Simulation summary

manganese aluminum germanide (Mn2Al2Ge) (C2/m), (010) slab by r²SCAN => work function 4.54 eV
potassium magnesium bromide (K4MgBr6) (R-3c) by HSE06 => calculated least direct gap 5.44 eV